DFT results

* 4H-SiC in P63mc, Li on the C site (LiC), on the 2a site with 4 Si neighbours at a mean 1.89 Å: DFT-HSE06 r_min(Li–C), charge state q = 0 1.91 Å, lithium displacement from the lattice site in the 0 charge state 1.68 Å, r_min(Li–C), charge state q = -1 2.01 Å, lithium displacement from the lattice site in the -1 charge state 1.47 Å